DFT-r2SCAN run on orthorhombic TaPt₂ [Immm] finished: density = 20.03 g/cm³, energy above competing phases = 18 meV/atom, cohesive energy = 7.20 eV/atom, states at Fermi level = 0.50 per eV per atom
DFT-r2SCAN run on trigonal Li₃C₁₂Te [P3̄m1] finished: volume = 12.0 Å³ per atom